An Al dopant on a Ge site in chalcopyrite BeGeAs2 was studied in HSE06, where its ε(0/-1) − E_v equals 0.04 eV and its E_c − ε(0/-1) equals 1.26 eV. Within HSE06, a native O interstitial in SrSnO3 (strontium stannate) (Cmcm) (remark: further charges may be stable) is found to have an ε(+1/0) − E_v of 1.02 eV, an E_c − ε(+1/0) of 3.11 eV, an ε(0/-2) − E_v of 3.82 eV and an E_c − ε(0/-2) of 0.31 eV. Sn on Bi's site in Cs3Bi2Br9 (P-3m1) (in the growth that favours it most) was studied in r²SCAN+rVV10 with HSE06 band edges, where its formation energy at the VBM for charge state +1 equals -0.81 eV, its formation energy at the VBM for charge state 0 equals 0.20 eV and its formation energy at the VBM for charge state -1 equals 2.05 eV. a (210)-oriented HfSr6O8 surface (Fm-3m) (outermost layer Sr2O2 (out of Sr4O2), subsurface O, from the bulk band edges) was studied in HSE06, where its IP equals 5.34 eV. The (112) surface plane of Ag3PO4 (silver orthophosphate) (I-42m) (outermost layer O, subsurface Ag3P and, on the other side, outermost layer 3 O, subsurface Ag3P) was studied in r2SCAN, where its mean surface energy γ equals 0.43 J m⁻² and its half the trace of the mean surface stress tensor (tensile positive) equals 1.1 N/m. The (11-20) surface of La3CuSnS7 (P63) (ending in La over La and 2 S) was studied in r2SCAN, where its surface energy equals 0.90 J m⁻². A native S interstitial in ZnHg2S3 (Cmc21) was studied in HSE06 (remark: further charges may be stable), where its ε(+2/0) − E_v equals 0.59 eV and its E_c − ε(+2/0) equals 0.67 eV. a (013)-oriented Au2SrP4 surface (Fddd) (outermost layer half a plane of SrAu2, subsurface P, from the bulk band edges) was studied in r2SCAN, where its IP equals 4.03 eV.